According to the learned potential PET-OMATPES, at its own relaxed structure and not DFT's, Cs4NiO5 (C2/m) has a volume, as a learned potential alone relaxes it of 25.28 Å³ per atom, a formation energy, as a learned potential alone relaxes it of -1.171 eV per atom and an energy above rivals, as a learned potential alone relaxes it of 46 meV per atom.

According to a learned potential, which relaxed it where DFT didn't, MnCu₂S₂ (P4̄m2) has a volume, as a learned potential alone relaxes it of 16.96 Å³ per atom, a formation energy, as a learned potential alone relaxes it of -0.502 eV per atom and an energy above rivals, as a learned potential alone relaxes it of 91 meV per atom.

According to the learned potential PET-MAD, at its own relaxed structure and not DFT's, ReHg₂O₅H (P1̄) has a volume, as a learned potential alone relaxes it of 17.26 Å³ per atom, a formation energy, as a learned potential alone relaxes it of -1.184 eV per atom and an energy above rivals, as a learned potential alone relaxes it of 2 meV per atom.

According to a learned potential, which relaxed it where DFT didn't, Ag₂PtCa₆ (Immm) has a volume, as a learned potential alone relaxes it of 29.57 Å³ per atom, a formation energy, as a learned potential alone relaxes it of -0.317 eV per atom and an energy above rivals, as a learned potential alone relaxes it of 46 meV per atom.

At the the learned potential PET-MAD, at its own relaxed structure and not DFT's level, Cu₂K₂O₃ (Fmmm) shows a volume, as a learned potential alone relaxes it of 15.63 Å³ per atom, a formation energy, as a learned potential alone relaxes it of -0.977 eV per atom and an energy above rivals, as a learned potential alone relaxes it of 163 meV per atom.

According to the learned potential PET-MAD, at its own relaxed structure and not DFT's, La₇Ba₂Sb₇Te₄ (I4/mmm) has a volume, as a learned potential alone relaxes it of 36.33 Å³ per atom, a formation energy, as a learned potential alone relaxes it of -1.567 eV per atom and an energy above rivals, as a learned potential alone relaxes it of 71 meV per atom.

According to a learned potential, which relaxed it where DFT didn't, AuMnF₆ (P2/c) has a volume, as a learned potential alone relaxes it of 13.21 Å³ per atom, a formation energy, as a learned potential alone relaxes it of -1.764 eV per atom and an energy above rivals, as a learned potential alone relaxes it of 70 meV per atom.

At the a learned potential, which relaxed it where DFT didn't level, Ti₂Ba₂O₅ (P4/mmm) shows a volume, as a learned potential alone relaxes it of 14.10 Å³ per atom, a formation energy, as a learned potential alone relaxes it of -3.155 eV per atom and an energy above rivals, as a learned potential alone relaxes it of 63 meV per atom.

According to a learned potential, which relaxed it where DFT didn't, LaCs₃Sb₂ (Ibam) has a volume, as a learned potential alone relaxes it of 51.37 Å³ per atom, a formation energy, as a learned potential alone relaxes it of -0.743 eV per atom and an energy above rivals, as a learned potential alone relaxes it of 59 meV per atom.

At the a learned potential, which relaxed it where DFT didn't level, CrBa₂KTe₅ (Cmcm) shows a volume, as a learned potential alone relaxes it of 32.73 Å³ per atom, a formation energy, as a learned potential alone relaxes it of -1.215 eV per atom and an energy above rivals, as a learned potential alone relaxes it of 43 meV per atom.

At the a learned potential, which relaxed it where DFT didn't level, CrSbO₃ (Pnma) shows a volume, as a learned potential alone relaxes it of 11.19 Å³ per atom, a formation energy, as a learned potential alone relaxes it of -1.736 eV per atom and an energy above rivals, as a learned potential alone relaxes it of 167 meV per atom.

According to a learned potential, which relaxed it where DFT didn't, CoNiSe₂O₆ (R3) has a volume, as a learned potential alone relaxes it of 11.43 Å³ per atom, a formation energy, as a learned potential alone relaxes it of -0.981 eV per atom and an energy above rivals, as a learned potential alone relaxes it of 146 meV per atom.